Computed values

formula	space group	functional	volume [Å³ per atom]
ZnNa2PH	P21/m	PET-MAD-S 1.6 (machine-learned potential)	16.9
MgLa2MnO6	R-3	HSE	11.6